Relaxed structures from a DFT study of these cases:
- a 2-atom Fe cluster on β-Si3N4(10-10) with 4.5 NH2 and 4.5 NH per nm²
- a single Fe adatom on β-Si3N4(10-10) with 4.5 NH2 and 4.5 NH per nm²
- a 3-atom Fe cluster on β-Si3N4(10-10) with 4.5 NH2 and 4.5 NH per nm²
- a 4-atom Fe cluster on β-Si3N4(10-10) with 4.5 NH2 and 4.5 NH per nm²
- a 5-atom Fe cluster on β-Si3N4(10-10) with 4.5 NH2 and 4.5 NH per nm²
- a 6-atom Fe cluster on β-Si3N4(10-10) with 4.5 NH2 and 4.5 NH per nm²

They can include metastable forms and reference structures, such as a clean host or a free molecule. Learned potentials proposed many of the starting structures, and made any amorphous part.

A slab (Fe3H30N54Si36, net moment 10 μB), relaxed in r2SCAN+rVV10 with the first 48 atoms held:
123
Lattice="11.5584 0 0 -1.5723 11.451 0 0 0 27.6" pbc="T T F"
H 10.956 0.417 2
H 8.768 2.326 2
H 6.58 4.234 2
H 4.391 6.142 2
H 2.203 8.051 2
H 0.014 9.96 2
H 4.838 0.961 3.159
H 2.649 2.87 3.159
H 0.461 4.778 3.159
H 9.831 6.686 3.159
H 7.642 8.595 3.159
H 5.454 10.504 3.159
Si 10.872 0.317 3.477
Si 8.683 2.225 3.477
Si 6.495 4.134 3.477
Si 4.306 6.042 3.477
Si 2.118 7.951 3.477
Si -0.071 9.859 3.477
N 5.232 0.477 3.956
N 9.247 0.663 3.975
N 3.044 2.386 3.956
N 7.058 2.571 3.975
N 0.855 4.294 3.956
N 4.87 4.48 3.975
N 10.225 6.203 3.956
N 2.681 6.388 3.975
N 8.037 8.111 3.956
N 0.493 8.297 3.975
N 5.848 10.02 3.956
N 9.863 10.205 3.975
N 0.355 1.511 4.179
N 9.725 3.42 4.179
N 7.536 5.328 4.179
N 5.348 7.237 4.179
N 3.159 9.145 4.179
N 0.971 11.054 4.179
Si 1.998 1.186 4.629
Si -0.19 3.095 4.629
Si 9.18 5.004 4.629
Si 6.991 6.912 4.629
Si 4.803 8.82 4.629
Si 2.614 10.729 4.629
Si 6.138 1.516 4.997
Si 3.95 3.425 4.997
Si 1.761 5.333 4.997
Si -0.427 7.242 4.997
Si 8.943 9.15 4.997
Si 6.754 11.059 4.997
N 7.254 0.601 5.948
N 0.688 6.319 5.947
N 10.063 8.233 5.935
N 7.871 10.145 5.936
N 5.07 2.521 5.963
N 2.89 4.421 5.962
N 9.294 5.081 6.346
N 7.097 7 6.346
N 2.099 1.266 6.366
N -0.076 3.178 6.364
N 4.905 8.919 6.351
N 2.717 10.82 6.366
Si 3.23 0.365 7.328
Si 1.05 2.271 7.328
Si 10.425 4.185 7.313
Si 8.242 6.093 7.283
Si 6.045 8.015 7.29
Si 3.852 9.915 7.315
Si 7.383 0.73 7.672
Si 5.201 2.658 7.699
Si 3.022 4.559 7.697
Si 0.812 6.46 7.673
Si 10.189 8.36 7.655
Si 7.993 10.272 7.654
N 9.026 0.4 8.148
N 0.272 8.047 8.133
N 9.637 9.944 8.106
N 6.842 2.305 8.159
N 4.668 4.244 8.246
N 2.452 6.137 8.151
N 9.152 7.155 8.246
N 4.155 1.44 8.29
N 1.98 3.341 8.286
N 7.349 5.058 8.342
N -0.224 5.253 8.285
N 5.133 6.995 8.349
N 6.942 9.084 8.268
N 4.767 10.979 8.302
N 0.155 1.248 8.437
N 9.53 3.163 8.4
N 2.962 8.896 8.409
N 0.764 10.793 8.433
Si 7.885 3.499 8.841
Si 3.509 7.309 8.838
Si 10.061 1.584 8.862
Si 5.756 5.471 8.86
Si 1.32 9.203 8.87
Si -0.887 11.102 8.863
H 7.131 8.792 9.241
H 5.051 10.576 9.184
H 4.263 1.175 9.259
H 1.97 3.175 9.282
H -0.444 5.274 9.274
H 9.103 7.044 9.267
N 3.456 7.016 10.549
N 9.919 1.362 10.572
N 7.629 3.414 10.552
N 5.974 5.702 10.608
N 1.147 9.005 10.568
N -1.169 10.756 10.592
H 9.199 0.747 10.923
H 7.571 2.487 10.947
H 2.53 6.845 10.917
H 0.473 8.344 10.941
Fe 9.045 9.02 10.921
H 11.518 0.108 11.04
H 6.341 4.839 11.016
H 5.072 5.937 11.028
H 8.258 3.983 11.114
Fe 7.449 7.262 11.083
H 3.906 7.718 11.127
H -0.298 10.501 11.055
H 10.045 2.154 11.186
H 1.903 9.185 11.206
Fe 9.581 6.959 11.73

A slab (Fe3H30N54Si36, net moment 10 μB), relaxed in r2SCAN+rVV10 with the first 48 atoms held:
123
Lattice="11.5584 0 0 -1.5723 11.451 0 0 0 27.6" pbc="T T F"
H 10.956 0.417 2
H 8.768 2.326 2
H 6.58 4.234 2
H 4.391 6.142 2
H 2.203 8.051 2
H 0.014 9.96 2
H 4.838 0.961 3.159
H 2.649 2.87 3.159
H 0.461 4.778 3.159
H 9.831 6.686 3.159
H 7.642 8.595 3.159
H 5.454 10.504 3.159
Si 10.872 0.317 3.477
Si 8.683 2.225 3.477
Si 6.495 4.134 3.477
Si 4.306 6.042 3.477
Si 2.118 7.951 3.477
Si -0.071 9.859 3.477
N 5.232 0.477 3.956
N 9.247 0.663 3.975
N 3.044 2.386 3.956
N 7.058 2.571 3.975
N 0.855 4.294 3.956
N 4.87 4.48 3.975
N 10.225 6.203 3.956
N 2.681 6.388 3.975
N 8.037 8.111 3.956
N 0.493 8.297 3.975
N 5.848 10.02 3.956
N 9.863 10.205 3.975
N 0.355 1.511 4.179
N 9.725 3.42 4.179
N 7.536 5.328 4.179
N 5.348 7.237 4.179
N 3.159 9.145 4.179
N 0.971 11.054 4.179
Si 1.998 1.186 4.629
Si -0.19 3.095 4.629
Si 9.18 5.004 4.629
Si 6.991 6.912 4.629
Si 4.803 8.82 4.629
Si 2.614 10.729 4.629
Si 6.138 1.516 4.997
Si 3.95 3.425 4.997
Si 1.761 5.333 4.997
Si -0.427 7.242 4.997
Si 8.943 9.15 4.997
Si 6.754 11.059 4.997
N 7.253 0.596 5.945
N 5.071 2.51 5.947
N 2.875 4.418 5.948
N 0.687 6.328 5.947
N 10.057 8.237 5.947
N 7.869 10.139 5.941
N 2.107 1.266 6.355
N -0.062 3.184 6.358
N 9.3 5.089 6.363
N 7.112 6.997 6.361
N 4.929 8.919 6.36
N 2.72 10.807 6.352
Si 3.24 0.356 7.31
Si 1.061 2.268 7.314
Si 10.438 4.181 7.309
Si 8.246 6.1 7.314
Si 6.051 8.003 7.312
Si 3.856 9.909 7.312
Si 7.377 0.731 7.668
Si 5.192 2.635 7.675
Si 3.001 4.554 7.673
Si 0.818 6.471 7.674
Si 10.19 8.38 7.673
Si 8.002 10.275 7.661
N 9.021 0.402 8.116
N 6.846 2.318 8.15
N 4.647 4.226 8.131
N 2.455 6.137 8.149
N 0.265 8.049 8.143
N 9.636 9.959 8.147
N 4.144 1.438 8.273
N 1.957 3.349 8.304
N -0.227 5.259 8.307
N 9.155 7.163 8.308
N 6.976 9.062 8.286
N 4.764 10.985 8.28
N 0.163 1.244 8.395
N 9.545 3.14 8.379
N 7.351 5.068 8.403
N 5.161 6.97 8.39
N 2.967 8.878 8.384
N 0.777 10.784 8.39
Si 10.08 1.554 8.825
Si 7.909 3.492 8.824
Si 5.704 5.388 8.826
Si 3.522 7.305 8.857
Si 1.337 9.207 8.867
Si -0.849 11.115 8.862
H 9.522 6.717 9.139
H 2.225 2.982 9.21
H 0.111 4.83 9.158
H 7.204 8.711 9.205
H 4.172 1.282 9.282
H 4.574 10.992 9.275
N 9.834 1.331 10.525
N 7.801 3.384 10.583
N 5.566 5.139 10.568
N 3.477 7.041 10.567
N 1.286 8.918 10.567
N -0.89 10.847 10.566
H 9.322 0.525 10.848
H 8.378 2.594 10.889
H 4.639 5.483 10.853
H 2.548 7.222 10.941
H 8.208 4.204 11.027
H 0.369 9.119 10.952
H 9.775 10.931 11.024
H 6.226 5.706 11.097
H 4.118 7.635 11.084
H 1.959 9.473 11.09
H -0.186 11.341 11.104
H 10.517 1.635 11.203
Fe 5.857 3.186 11.354
Fe 4.678 1.312 11.84
Fe 5.445 2.669 13.491

A slab (Fe3H30N54Si36, net moment 8 μB), relaxed in r2SCAN+rVV10 with the first 48 atoms held:
123
Lattice="11.5584 0 0 -1.5723 11.451 0 0 0 27.6" pbc="T T F"
H 10.956 0.417 2
H 8.768 2.326 2
H 6.58 4.234 2
H 4.391 6.142 2
H 2.203 8.051 2
H 0.014 9.96 2
H 4.838 0.961 3.159
H 2.649 2.87 3.159
H 0.461 4.778 3.159
H 9.831 6.686 3.159
H 7.642 8.595 3.159
H 5.454 10.504 3.159
Si 10.872 0.317 3.477
Si 8.683 2.225 3.477
Si 6.495 4.134 3.477
Si 4.306 6.042 3.477
Si 2.118 7.951 3.477
Si -0.071 9.859 3.477
N 5.232 0.477 3.956
N 9.247 0.663 3.975
N 3.044 2.386 3.956
N 7.058 2.571 3.975
N 0.855 4.294 3.956
N 4.87 4.48 3.975
N 10.225 6.203 3.956
N 2.681 6.388 3.975
N 8.037 8.111 3.956
N 0.493 8.297 3.975
N 5.848 10.02 3.956
N 9.863 10.205 3.975
N 0.355 1.511 4.179
N 9.725 3.42 4.179
N 7.536 5.328 4.179
N 5.348 7.237 4.179
N 3.159 9.145 4.179
N 0.971 11.054 4.179
Si 1.998 1.186 4.629
Si -0.19 3.095 4.629
Si 9.18 5.004 4.629
Si 6.991 6.912 4.629
Si 4.803 8.82 4.629
Si 2.614 10.729 4.629
Si 6.138 1.516 4.997
Si 3.95 3.425 4.997
Si 1.761 5.333 4.997
Si -0.427 7.242 4.997
Si 8.943 9.15 4.997
Si 6.754 11.059 4.997
N 7.255 0.6 5.944
N 2.873 4.407 5.948
N 0.683 6.321 5.949
N 10.054 8.226 5.943
N 7.867 10.139 5.936
N 5.067 2.502 5.951
N 2.099 1.272 6.357
N -0.088 3.169 6.358
N 9.296 5.09 6.354
N 7.119 7.012 6.352
N 4.95 8.955 6.364
N 2.731 10.836 6.361
Si 3.219 0.354 7.312
Si 1.039 2.259 7.313
Si 10.417 4.174 7.306
Si 8.231 6.082 7.303
Si 6.033 7.977 7.299
Si 3.841 9.893 7.308
Si 7.389 0.755 7.663
Si 5.184 2.647 7.679
Si 2.997 4.553 7.676
Si 0.813 6.465 7.677
Si 10.188 8.365 7.666
Si 8.011 10.283 7.654
N 9.034 0.421 8.077
N 2.439 6.123 8.15
N 9.633 9.945 8.109
N 6.825 2.309 8.168
N 4.63 4.21 8.16
N 0.253 8.041 8.162
N 4.175 1.397 8.299
N 1.965 3.324 8.282
N -0.242 5.256 8.282
N 5.131 6.937 8.324
N 9.115 7.176 8.29
N 2.939 8.853 8.336
N 6.949 9.064 8.314
N 4.769 10.972 8.346
N 0.159 1.232 8.41
N 9.524 3.149 8.385
N 7.334 5.053 8.36
N 0.759 10.786 8.389
Si 10.081 1.573 8.835
Si 7.891 3.492 8.855
Si 5.704 5.385 8.86
Si 3.518 7.289 8.86
Si 1.332 9.206 8.874
Si -0.874 11.088 8.862
H 5.672 0.001 8.951
H 7.456 8.531 9.025
H 3.827 1.537 9.238
H 9.31 6.859 9.23
H 1.836 3.269 9.282
H -0.172 5.03 9.264
Fe 5.871 10.001 9.919
N 3.483 7.002 10.547
N -1.004 10.757 10.534
N 9.956 1.412 10.588
N 7.889 3.312 10.575
N 5.66 5.143 10.559
N 1.359 8.969 10.569
H 9.313 2.136 10.946
H 4.749 5.422 10.922
H 2.563 7.148 10.948
H 9.664 10.431 10.918
H 6.957 3.248 10.972
H 8.341 4.089 11.046
H 4.146 7.622 11.035
H 2.18 9.325 11.049
H 10.853 1.441 11.061
H 6.345 5.699 11.061
H 0.513 9.236 11.052
H -0.458 11.248 11.227
Fe 7.328 11.21 11.202
Fe 6.064 9.548 12.047

A slab (Fe3H30N54Si36, net moment 8 μB), relaxed in r2SCAN+rVV10 with the first 48 atoms held:
123
Lattice="11.5584 0 0 -1.5723 11.451 0 0 0 27.6" pbc="T T F"
H 10.956 0.417 2
H 8.768 2.326 2
H 6.58 4.234 2
H 4.391 6.142 2
H 2.203 8.051 2
H 0.014 9.96 2
H 4.838 0.961 3.159
H 2.649 2.87 3.159
H 0.461 4.778 3.159
H 9.831 6.686 3.159
H 7.642 8.595 3.159
H 5.454 10.504 3.159
Si 10.872 0.317 3.477
Si 8.683 2.225 3.477
Si 6.495 4.134 3.477
Si 4.306 6.042 3.477
Si 2.118 7.951 3.477
Si -0.071 9.859 3.477
N 5.232 0.477 3.956
N 9.247 0.663 3.975
N 3.044 2.386 3.956
N 7.058 2.571 3.975
N 0.855 4.294 3.956
N 4.87 4.48 3.975
N 10.225 6.203 3.956
N 2.681 6.388 3.975
N 8.037 8.111 3.956
N 0.493 8.297 3.975
N 5.848 10.02 3.956
N 9.863 10.205 3.975
N 0.355 1.511 4.179
N 9.725 3.42 4.179
N 7.536 5.328 4.179
N 5.348 7.237 4.179
N 3.159 9.145 4.179
N 0.971 11.054 4.179
Si 1.998 1.186 4.629
Si -0.19 3.095 4.629
Si 9.18 5.004 4.629
Si 6.991 6.912 4.629
Si 4.803 8.82 4.629
Si 2.614 10.729 4.629
Si 6.138 1.516 4.997
Si 3.95 3.425 4.997
Si 1.761 5.333 4.997
Si -0.427 7.242 4.997
Si 8.943 9.15 4.997
Si 6.754 11.059 4.997
N 7.257 0.588 5.922
N 5.053 2.502 5.93
N 2.871 4.413 5.95
N 10.06 8.232 5.944
N 7.867 10.132 5.934
N 0.692 6.329 5.951
N 2.105 1.285 6.365
N -0.101 3.168 6.362
N 9.28 5.081 6.358
N 7.106 6.99 6.364
N 4.934 8.937 6.367
N 2.762 10.869 6.374
Si 3.249 0.389 7.32
Si 1.03 2.268 7.315
Si 10.375 4.149 7.326
Si 8.21 6.046 7.331
Si 6.047 7.993 7.305
Si 3.879 9.946 7.325
Si 7.446 0.792 7.627
Si 5.235 2.687 7.644
Si 8.008 10.269 7.647
Si 2.997 4.56 7.671
Si 0.808 6.457 7.676
Si 10.182 8.347 7.665
N 6.889 2.372 7.978
N 9.068 0.398 8.091
N 4.635 4.244 8.13
N 9.633 9.927 8.128
N 2.443 6.134 8.17
N 0.259 8.04 8.168
N 4.204 1.442 8.321
N 1.977 3.325 8.289
N -0.24 5.246 8.274
N 9.125 7.154 8.299
N 6.945 9.079 8.308
N 4.831 11.009 8.342
N 0.156 1.25 8.427
N 9.512 3.15 8.423
N 7.33 5.056 8.434
N 5.145 6.973 8.377
N 2.962 8.896 8.365
N 0.761 10.805 8.381
Si 10.048 1.598 8.839
Si 5.716 5.391 8.831
Si 3.519 7.316 8.841
Si 1.331 9.227 8.84
Si -0.885 11.11 8.831
H 5.413 10.416 8.936
H 3.672 1.795 9.111
H 7.336 8.606 9.113
Si 7.862 3.483 9.183
H 9.393 6.753 9.188
H 1.75 3.354 9.273
H -0.206 5.053 9.265
Fe 6.05 1.249 9.832
N -1.149 10.867 10.527
N 9.852 1.427 10.6
N 5.553 5.232 10.595
N 3.474 7.104 10.566
N 1.297 8.982 10.556
H 9.692 4.29 10.715
N 8.695 4.093 10.768
H 10.041 9.979 10.828
H 10.169 0.501 10.885
Fe 5.932 3.25 10.876
H 4.642 5.611 10.891
H 2.549 7.325 10.925
Fe 7.908 2.058 11.004
H 4.116 7.731 11.041
H 0.385 9.034 10.982
H 10.464 2.078 11.09
H 6.256 5.799 11.066
H 1.924 9.586 11.078
H -0.516 11.252 11.214
H 8.252 4.787 11.356

A slab (Fe3H30N54Si36, net moment 10 μB), relaxed in r2SCAN+rVV10 with the first 48 atoms held:
123
Lattice="11.5584 0 0 -1.5723 11.451 0 0 0 27.6" pbc="T T F"
H 10.956 0.417 2
H 8.768 2.326 2
H 6.58 4.234 2
H 4.391 6.142 2
H 2.203 8.051 2
H 0.014 9.96 2
H 4.838 0.961 3.159
H 2.649 2.87 3.159
H 0.461 4.778 3.159
H 9.831 6.686 3.159
H 7.642 8.595 3.159
H 5.454 10.504 3.159
Si 10.872 0.317 3.477
Si 8.683 2.225 3.477
Si 6.495 4.134 3.477
Si 4.306 6.042 3.477
Si 2.118 7.951 3.477
Si -0.071 9.859 3.477
N 5.232 0.477 3.956
N 9.247 0.663 3.975
N 3.044 2.386 3.956
N 7.058 2.571 3.975
N 0.855 4.294 3.956
N 4.87 4.48 3.975
N 10.225 6.203 3.956
N 2.681 6.388 3.975
N 8.037 8.111 3.956
N 0.493 8.297 3.975
N 5.848 10.02 3.956
N 9.863 10.205 3.975
N 0.355 1.511 4.179
N 9.725 3.42 4.179
N 7.536 5.328 4.179
N 5.348 7.237 4.179
N 3.159 9.145 4.179
N 0.971 11.054 4.179
Si 1.998 1.186 4.629
Si -0.19 3.095 4.629
Si 9.18 5.004 4.629
Si 6.991 6.912 4.629
Si 4.803 8.82 4.629
Si 2.614 10.729 4.629
Si 6.138 1.516 4.997
Si 3.95 3.425 4.997
Si 1.761 5.333 4.997
Si -0.427 7.242 4.997
Si 8.943 9.15 4.997
Si 6.754 11.059 4.997
N 7.248 0.589 5.947
N 5.064 2.505 5.931
N 2.883 4.415 5.933
N 0.691 6.316 5.947
N 10.063 8.231 5.953
N 7.875 10.141 5.954
N 2.124 1.316 6.366
N -0.082 3.21 6.364
N 9.271 5.106 6.359
N 7.083 7.002 6.359
N 4.898 8.906 6.356
N 2.715 10.818 6.352
Si 3.219 0.35 7.3
Si 1.035 2.276 7.312
Si 10.389 4.184 7.313
Si 8.204 6.087 7.32
Si 6.021 7.991 7.316
Si 3.834 9.896 7.309
Si 5.2 2.639 7.641
Si 3.015 4.572 7.644
Si 7.37 0.722 7.674
Si 0.82 6.456 7.672
Si 10.184 8.364 7.685
Si 7.994 10.276 7.688
N 6.816 2.304 8.121
N 4.636 4.204 8.107
N 2.464 6.124 8.137
N 9 0.401 8.167
N 0.264 8.014 8.156
N 9.634 9.942 8.181
N 0.114 1.245 8.344
N 4.12 1.448 8.29
N 1.953 3.366 8.342
N -0.203 5.216 8.305
N 9.152 7.136 8.294
N 6.951 9.057 8.287
N 0.742 10.767 8.341
N 4.734 10.981 8.284
N 9.485 3.167 8.382
N 7.308 5.071 8.413
N 5.13 6.969 8.402
N 2.934 8.878 8.377
Si 10.054 1.59 8.86
Si 7.848 3.478 8.864
H 1.254 3.873 8.892
Si 5.659 5.386 8.869
Si 3.489 7.32 8.88
Si 1.299 9.214 8.86
Si -0.863 11.152 8.853
H 4.509 1.006 9.138
H -0.627 5.443 9.195
H 8.816 7.268 9.238
H 6.696 9.107 9.263
H 4.627 10.911 9.291
Fe 3.059 2.423 9.98
N 7.7 3.133 10.536
N 5.337 5.153 10.531
N 10.05 1.369 10.569
N 3.231 7.242 10.576
N 1.059 9.149 10.56
N -0.9 11.098 10.612
H 4.986 4.245 10.841
H 6.808 2.768 10.855
H -0.559 10.187 10.932
H 9.71 11.299 10.94
H 9.144 1.594 10.971
H 10.752 1.937 11.042
H 3.607 6.397 10.994
H 1.356 8.268 10.965
H 3.56 8.044 11.099
H 1.516 9.913 11.065
H 8.088 3.76 11.226
H 5.894 5.591 11.249
Fe 1.923 1.151 11.376
Fe 4.184 1.255 11.653

A slab (Fe3H30N54Si36, net moment 8 μB), relaxed in r2SCAN+rVV10 with the first 48 atoms held:
123
Lattice="11.5584 0 0 -1.5723 11.451 0 0 0 27.6" pbc="T T F"
H 10.956 0.417 2
H 8.768 2.326 2
H 6.58 4.234 2
H 4.391 6.142 2
H 2.203 8.051 2
H 0.014 9.96 2
H 4.838 0.961 3.159
H 2.649 2.87 3.159
H 0.461 4.778 3.159
H 9.831 6.686 3.159
H 7.642 8.595 3.159
H 5.454 10.504 3.159
Si 10.872 0.317 3.477
Si 8.683 2.225 3.477
Si 6.495 4.134 3.477
Si 4.306 6.042 3.477
Si 2.118 7.951 3.477
Si -0.071 9.859 3.477
N 5.232 0.477 3.956
N 9.247 0.663 3.975
N 3.044 2.386 3.956
N 7.058 2.571 3.975
N 0.855 4.294 3.956
N 4.87 4.48 3.975
N 10.225 6.203 3.956
N 2.681 6.388 3.975
N 8.037 8.111 3.956
N 0.493 8.297 3.975
N 5.848 10.02 3.956
N 9.863 10.205 3.975
N 0.355 1.511 4.179
N 9.725 3.42 4.179
N 7.536 5.328 4.179
N 5.348 7.237 4.179
N 3.159 9.145 4.179
N 0.971 11.054 4.179
Si 1.998 1.186 4.629
Si -0.19 3.095 4.629
Si 9.18 5.004 4.629
Si 6.991 6.912 4.629
Si 4.803 8.82 4.629
Si 2.614 10.729 4.629
Si 6.138 1.516 4.997
Si 3.95 3.425 4.997
Si 1.761 5.333 4.997
Si -0.427 7.242 4.997
Si 8.943 9.15 4.997
Si 6.754 11.059 4.997
N 7.247 0.591 5.93
N 5.058 2.5 5.938
N 2.883 4.414 5.942
N 0.695 6.324 5.946
N 10.063 8.222 5.946
N 7.876 10.134 5.942
N 2.108 1.299 6.355
N -0.094 3.206 6.36
N 9.27 5.112 6.366
N 7.094 7.011 6.378
N 4.913 8.922 6.367
N 2.701 10.828 6.356
Si 3.226 0.383 7.314
Si 1.043 2.288 7.306
Si 10.403 4.197 7.317
Si 8.221 6.094 7.342
Si 6.044 8.007 7.331
Si 3.829 9.92 7.295
Si 7.412 0.781 7.64
Si 5.192 2.655 7.654
Si 3.009 4.557 7.662
Si 0.82 6.468 7.67
Si 10.196 8.376 7.668
Si 8.036 10.323 7.669
N 9.073 0.48 8.033
N 6.838 2.35 8.071
N 4.648 4.233 8.142
N 2.462 6.132 8.134
N 9.671 9.96 8.103
N 0.28 8.044 8.159
N 4.174 1.434 8.278
N 1.97 3.352 8.286
N -0.231 5.27 8.293
N 9.1 7.219 8.296
N 4.799 10.986 8.251
N 0.163 1.267 8.38
N 9.518 3.199 8.419
N 5.144 6.982 8.405
N 2.959 8.895 8.387
N 6.858 9.204 8.362
H 6.03 9.875 8.424
N 0.763 10.816 8.403
N 7.348 5.074 8.468
Si 3.499 7.314 8.849
Si -0.886 11.152 8.848
Si 10.09 1.614 8.9
Si 7.883 3.459 8.871
Si 5.696 5.399 8.874
Si 1.318 9.243 8.863
H 1.576 3.52 9.2
H -0.62 5.446 9.209
H 3.932 1.479 9.257
H 8.813 7.339 9.262
H 4.595 11.052 9.251
Fe 6.803 9.834 10.366
N 3.236 7.119 10.539
N 10.007 1.48 10.572
N 7.657 2.974 10.574
N 5.623 5.108 10.579
N 1.122 9.173 10.582
N -1.059 10.965 10.601
H 6.749 3.35 10.864
H 2.893 6.239 10.888
H -0.505 10.147 10.888
Fe 8.133 0.811 11.039
H 4.699 5.045 10.981
H 1.429 8.28 10.953
H 0.91 0.323 11.076
H 10.386 2.256 11.107
H 6.17 5.747 11.146
H 1.685 9.877 11.054
H 8.339 3.41 11.192
H 3.835 7.58 11.21
Fe 8.513 10.978 11.177
H 6.941 10.663 11.872

A slab (Fe3H30N54Si36, net moment 8 μB), relaxed in PBEsol with the first 48 atoms held:
123
Lattice="11.5584 0 0 -1.5723 11.451 0 0 0 27.6" pbc="T T F"
H 10.956 0.417 2
H 8.768 2.326 2
H 6.58 4.234 2
H 4.391 6.142 2
H 2.203 8.051 2
H 0.014 9.96 2
H 4.838 0.961 3.159
H 2.649 2.87 3.159
H 0.461 4.778 3.159
H 9.831 6.686 3.159
H 7.642 8.595 3.159
H 5.454 10.504 3.159
Si 10.872 0.317 3.477
Si 8.683 2.225 3.477
Si 6.495 4.134 3.477
Si 4.306 6.042 3.477
Si 2.118 7.951 3.477
Si -0.071 9.859 3.477
N 5.232 0.477 3.956
N 9.247 0.663 3.975
N 3.044 2.386 3.956
N 7.058 2.571 3.975
N 0.855 4.294 3.956
N 4.87 4.48 3.975
N 10.225 6.203 3.956
N 2.681 6.388 3.975
N 8.037 8.111 3.956
N 0.493 8.297 3.975
N 5.848 10.02 3.956
N 9.863 10.205 3.975
N 0.355 1.511 4.179
N 9.725 3.42 4.179
N 7.536 5.328 4.179
N 5.348 7.237 4.179
N 3.159 9.145 4.179
N 0.971 11.054 4.179
Si 1.998 1.186 4.629
Si -0.19 3.095 4.629
Si 9.18 5.004 4.629
Si 6.991 6.912 4.629
Si 4.803 8.82 4.629
Si 2.614 10.729 4.629
Si 6.138 1.516 4.997
Si 3.95 3.425 4.997
Si 1.761 5.333 4.997
Si -0.427 7.242 4.997
Si 8.943 9.15 4.997
Si 6.754 11.059 4.997
N 7.259 0.59 5.93
N 5.057 2.505 5.935
N 7.871 10.137 5.94
N 2.868 4.411 5.952
N 0.695 6.333 5.959
N 10.064 8.237 5.952
N 2.112 1.291 6.376
N -0.1 3.172 6.367
N 9.284 5.087 6.36
N 7.111 6.996 6.368
N 4.934 8.93 6.373
N 2.764 10.872 6.383
Si 3.262 0.4 7.339
Si 1.032 2.275 7.329
Si 10.378 4.155 7.336
Si 8.218 6.056 7.339
Si 6.051 7.992 7.322
Si 3.884 9.944 7.336
Si 7.447 0.785 7.645
Si 5.242 2.703 7.653
Si 2.999 4.569 7.676
Si 0.814 6.465 7.689
Si 10.189 8.355 7.677
Si 8.011 10.275 7.659
N 6.894 2.369 7.996
N 9.073 0.404 8.112
N 4.639 4.261 8.117
N 9.64 9.936 8.144
N 2.448 6.139 8.188
N 0.265 8.047 8.192
N 1.991 3.321 8.317
N -0.235 5.251 8.292
N 9.122 7.169 8.323
N 6.948 9.083 8.338
N 4.215 1.457 8.365
N 9.511 3.172 8.449
N 5.162 6.971 8.413
N 2.972 8.897 8.391
N 0.77 10.819 8.411
N 4.84 10.997 8.362
N 0.156 1.266 8.457
N 7.35 5.068 8.457
Si 10.037 1.615 8.878
Si 5.728 5.374 8.872
Si 3.533 7.314 8.873
Si 1.341 9.235 8.87
H 5.458 10.376 8.916
Si -0.883 11.123 8.857
H 3.586 1.907 9.043
H 7.426 8.544 9.068
Si 7.845 3.488 9.204
H 9.414 6.737 9.202
H 1.658 3.444 9.272
H -0.268 5.096 9.299
Fe 6.017 1.276 9.799
N 9.86 1.43 10.646
N 5.533 5.19 10.633
N 3.475 7.094 10.603
N 1.316 8.987 10.596
N -1.162 10.866 10.56
Fe 5.975 3.229 10.808
N 8.666 4.014 10.826
H 9.681 4.177 10.827
H 10.02 9.964 10.844
H 10.254 0.511 10.913
H 4.602 5.579 10.911
H 2.544 7.377 10.949
Fe 7.901 2.04 10.96
H 0.392 9.085 11.017
H 10.448 2.12 11.132
H 6.233 5.759 11.128
H 4.149 7.706 11.074
H 1.958 9.608 11.097
H -0.519 11.241 11.256
H 8.212 4.655 11.479
